Calculated properties

ordered SnS$_{0.5}$Se$_{0.5}$ in R$\bar{3}$m
functional: LAK
remark: doubtful: it includes the strain energy of another functional's geometry
formation energy from the elements: -0.3 eV per atom

Fe1 K1 O6 Zr2 in Amm2
functional: PBEsol
remark: not the ground state
formation energy from the elements: -2.4 eV per atom

lanthanum aluminium oxide (LaAlO$_3$) in P6$_3$/mmc
functional: PBE
formation energy from the elements: -3.1 eV per atom
measured: LaAlO3 (perovskite, R-3c): formation enthalpy -1801.6 kJ/mol (298 K)

sodium tetrahydroaluminate (NaAlH$_4$) in P4$_2$/nmc
functional: PBEsol
formation energy from the elements: -0.1 eV per atom
measured: NaAlH4 (I41/a): formation enthalpy -27 kcal/mol, or -0.195 eV/atom (298 K, crystalline)

Ge4 Ni3 Pt1 in Pm
functional: SevenNet-l3i5 (machine-learned potential)
formation energy from the elements: -0.4 eV per atom

SiNb3C2N2 in P-6m2
functional: PBE
formation energy from the elements: -0.3 eV per atom

Ba1 O6 Sn1 Ti2 in P4/mmm
functional: PBEsol
formation energy from the elements: -2.8 eV per atom

ordered Sn$_{0.625}$Si$_{0.375}$ in P3m1
functional: SevenNet-l3i5 (machine-learned potential)
formation energy from the elements: 0.2 eV per atom

Al1 C1 Eu1 Re2 in Cmcm
functional: PBE+U
formation energy from the elements: 0.0 eV per atom

CaTiAsBr in Pmm2
functional: PET-OMat-S (machine-learned potential)
formation energy from the elements: -0.8 eV per atom

Hf1 O8 Ta3 in C2/m
functional: r²SCAN
formation energy from the elements: -3.0 eV per atom

Ca1 O6 Sr1 Zr2 in P4/mmm
functional: SCAN
formation energy from the elements: -3.6 eV per atom

Ag3 Sn2 Zn3 in Pmm2
functional: PET-OMat-S (machine-learned potential)
formation energy from the elements: 0.0 eV per atom

Al2 O6 Pb1 Zr1 in P4/mmm
functional: TPSS
remark: doubtful: it includes the strain energy of another functional's geometry
formation energy from the elements: -2.6 eV per atom

ScYAl2N4 in P2/m
functional: PBEsol
formation energy from the elements: -1.5 eV per atom

Hf1 Mo1 N2 in P3m1
functional: PBE
remark: doubtful: it includes the strain energy of another functional's geometry
formation energy from the elements: -0.8 eV per atom